DFT results

Calculations on RbMgInCl6 (P312, no. 149) with r2SCAN+rVV10 shifted to the HSE06 gap yield a direct absorption onset at α = 1 μm⁻¹ of 5.38 eV, a calculated absorption onset relative to the band gap of 0.05 eV, a direct absorption onset at α = 10 μm⁻¹ of 5.70 eV, an optical absorption coefficient for vertical transitions at a wavelength of 589 nm of 0.00 per μm and a maximum theoretical PV efficiency for a 0.5-micrometer-thick absorber (direct absorption only) of 0.0 %.